| Compound | Symmetry | Case | Method | Remark | Calculated band gap [eV] | observed |
|---|---|---|---|---|---|---|
| SrAsH | R3m | under biaxial strain of +1.5% in the (0001) plane | DFT-HSE06 | - | 1.41 | - |
| CdI2-type iron(II) bromide | P-3m1 | uud state | v2-sregTM | - | 0.00 | - |
| Fe3GeO4 | I-42m | - | PBEsol+DMFT | not the ground state | 1.53 | - |
| Cu4Zr2Te5S | Cm | +3% biaxial strain in the (001) plane | DFT-PBEsol | doubtful: the gap is so narrow that the bands may be crossed or inverted | 0.08 | - |
| KSbSeTe | R3m | - | DFT-HSE06 | - | 1.30 | - |
| LiGaS2 | Amm2 | - | DFT-HSE06 | - | 1.23 | LiGaS2 (Pna21): band gap 4.15 eV |
| Mo2ReSnS8 | Amm2 | - | HSE06+D3(BJ) | - | 0.00 | - |
| Fe5Ni6Sn | C2/m | - | DFT-HSE06 | - | 0.00 | - |
| RbCd4P2Bi | R-3m | - | DFT-PBEsol | - | 0.00 | - |
| Cd3Zn2STe4 | R3m | - | MS1 | - | 0.42 | - |
| B2PAs | R3m | under biaxial strain of -1.2% in the (10-10) plane | GLLB-SC | - | 1.40 | - |
| PbAu2GeO4 | I222 | - | DFT (LDA) | - | 0.91 | - |
| InGa2B2Bi5 | R3m | - | DFT-HSE06 | - | 0.00 | - |
| W2Mo2Se3Te5 | P3m1 | (0001) plane strained biaxially by -4.5%, remaining dimensions unchanged | HSE06@PBE | - | 0.87 | - |
| AgRu | P4/mmm | - | PBEsol+DMFT | - | 0.00 | - |
| Ti4Mo3 | Cm | under biaxial strain of -1% in the (010) plane | HSE12 | - | 0.00 | - |